Calculated properties

Calculations on the etch step (*Si)2SiBr2 → the surface without it + SiBr2(g) (SiBr2 leaving; once the site has reacted with 1 HBr) on Si(111), with one Br on each top Si atom (1.15 nm² cell) with HSE06-D3(BJ)//r²SCAN+rVV10 (remark: r2SCAN+rVV10 missed its lab check on desorption; includes the strain of a crowded layer; other bonds change too) yield a reaction energy to the separated products of 1.33 eV and a reaction energy of the product desorption step of 0.65 eV.
Calculations on tetrakis(ethylmethylamido)hafnium adsorbed on a full inhibitor layer of acetic acid (bound by AcOH + OH* → C2H3O2* + H2O; 3.4 per nm²), less one molecule per cell, on a-SiO2 slab with 4.1 surface OH per nm² (slab cell with a surface area of 1.45 nm²) with ωB97M-V//r²SCAN+rVV10 (remark: not checked against measurements; one patch of a glass that a learned potential made; the slab has a lower form) yield an E_ads of the molecule (negative = bound) of -1.02 eV.
With r2SCAN meta-GGA, we obtain for O bound to the Co vacancy in CoAl (Pm-3m) (O uptake from H2O with H2 evolution, at a site bordered by 1 Co and 4 Al, counting the cost of creating the vacancy by moving one Co to its elemental phase) (remark: not checked against measurements; run without spin, though r2SCAN would give the crystal moments) a solution energy without ZPE correction of 1.52 eV and a solution energy E_sol including zero-point energy of 1.29 eV.
Calculations on the reaction Ti(Cp)* → Ti* + (Cp)* on N/Ti-terminated TiN(100) with RPBE//rev-vdW-DF2 (remark: the saddle has no imaginary mode on a rigid slab; the top lies below the separated reactants or products) yield an activation barrier relative to the adsorbed reactant of 2.38 eV.